Compound  Symmetry  Functional  Remark  Magnetic moment per atom [Bohr magnetons per atom]
CaLaAl3S7  P21  HSE06  -  0.0
orthorhombic CsPbBr3  -  r²SCAN+rVV10  -  0.0
Fe9Te8  P4mm  r²SCAN  the magnetic order is undecided  0.0
Cs2Ti6O6N3  P21/c  r²SCAN  -  0.0
Au3Zn (R2)  -  r²SCAN  -  0.0
MnRu3  P63/mmc  r²SCAN  -  0.3
Ag2GeS3  Cc  r²SCAN+rVV10  -  0.0
Sr2AuO2Cl  R-3m  r²SCAN  -  0.0
Li3Cu3Zn2Al6S14  C222  HSE06  -  0.0
Zr2Be4H3  P6/mmm  r²SCAN  -  0.0
SrSn2O3  Pcca  r²SCAN+rVV10  -  0.0
Na3BaMo4O12  Im-3  r²SCAN  the magnetic order is undecided  0.0
Ni16CuSn3GePTeSe  I4mm  r²SCAN  the magnetic order is undecided  0.0
La2SnBi  Cmcm  r²SCAN+rVV10  -  0.0
Co2Rh  Cmcm  r²SCAN  -  1.6
LaCu2AlSe4  P3121  r²SCAN  -  0.0